## Cu12AlZnBi2 [P-6m2], under uniaxial strain of -2.4% in the [11-20] direction, other dimensions fixed
BLYP results
density of states within about 0.4 eV of the Fermi energy: 0.299 states/eV per atom

## L12 LaPb3
r2SCAN meta-GGA results
remark: doubtful
density of states within about 0.2 eV of the Fermi energy: 0.581 states/eV per atom
average vF: 5.752 10⁵ m/s

## alpha-CsCl
HSE06@PBE results
computed direct band gap: 6.640 eV
expt.: band gap = 8.3 eV (CsCl type, mostly low-temperature values)

## Cu4NH [P-43m], +2.4% biaxial strain in the (001) plane
PET-OMat-S (machine-learned potential) results
strain-induced change in total energy: 1.175 meV per atom
⟨σ∥⟩ (tension positive): 0.903 GPa

## Cd4ZnSeS4 [Cm], under uniaxial strain of +2.4% in the [010] direction, other dimensions fixed
DFT (PBEsol) results
computed direct band gap: 0.932 eV

## Y2ScInN4 [P2/m]
RPBE results
mean atomic volume: 13.9 Å^3/atom

## cubic RbCdF3
HSE06@PBE results
computed band-gap energy: 5.14 eV

## PbHg3SeTe3 [P4/mmm]
DFT (PBEsol) results
computed band-gap energy: 0.00 eV

## Pb6ZnSe7 [R-3m]
MACE-MPA-0 (machine-learned potential) results
mean atomic volume: 28.4 Å^3/atom

## Zn4ZrN2As2 [P4/mmm]
DFT (PBE) results
computed band-gap energy: 0.00 eV

## Cd3InPAs2 [P-6m2]
DFT (PBE) results
computed band-gap energy: 0.00 eV

## Fe2Co3Pt3 [P-4m2]
EAM (force field) results
Hill shear modulus: 54.31 GPa
Young's modulus (Voigt–Reuss–Hill average): 149.6 GPa
elastic stiffness coefficient c11: 242.4 GPa
elastic stiffness coefficient c12: 185.0 GPa
elastic stiffness coefficient c13: 184.9 GPa
elastic stiffness coefficient c33: 229.4 GPa